Computed values

Formula; Space group; Method; Density of states N(E) averaged over approximately EF ± 0.2 eV [states/eV per atom]; Fermi-surface average of vF [10⁵ m/s]
NiSiTi2; P4/mmm, #123; HISS; 0.692; 3.605